InAlSn4C2 (space group P-6m2) by SevenNet-0 (machine-learned potential) → volume 21.4 Å3/atom